Compound  Space group  System  Method  Remark  net spin moment [μB per atom]  observed
tetragonal K2FeGeTe4  I-42m, no. 121  uniaxial strain ∥ [001]: +1%, transverse dimensions constant  r2SCAN+rVV10  -  0.5  -
ThCr2Si2-type SmIr2Si2  -  -  DFT-PBEsol  -  1.1  -
cubic TiFe4Au  F-43m, no. 216  -  DFT-r2SCAN  doubtful  1.5  -
monoclinic CuScBiCrO6  Cm, no. 8  -  r2SCAN+rVV10  -  0.3  -
VSe2  R3m  at 4 GPa  rVV10  -  0.3  -
cubic MnAu2Ga  Fm-3m, no. 225  -  BLYP  -  1.0  -
orthorhombic MnAu5  Cmmm, no. 65  lattice parameters set to MnPd5 values  r2SCAN+rVV10  -  0.7  -
Heusler Co2MnGa  Fm-3m  -  vdW-DF-cx  -  1.0  saturation moment per atom 1 μB (cubic Heusler)
trigonal VSnS2Se2  P-3m1, no. 164  +2% biaxial (0001) strain at constant perpendicular cell length  HSE06+D3(BJ)  -  0.2  -
orthorhombic LaCo3Pd2  Cmmm, no. 65  -3% [010] uniaxial strain  HISS  doubtful: the cells may be in different spin or electronic states, so their differences needn't come from the stated change  0.9  -
triclinic AgMnInSe3  P1, no. 1  -  DFT-PBEsol  -  0.0  -
cubic Ba2RuInO6  Fm-3m, no. 225  (111) biaxial strain, ε = +1%  DFT-HSE06  not the ground state  0.3  -